Simulation summary

δ-MoN in P6₃mc, No. 186
functional: r²SCAN
remark: the crystal is unstable
energy released on reaction with solid magnesium: 2.21 eV per Mg atom

Ca1 Mg5 Sb4 in P3̄m1, No. 164
functional: r²SCAN
energy released on reaction with solid magnesium: 0.00 eV per Mg atom
mass of Mg taken up in step 1 relative to initial sample mass: 0.0 %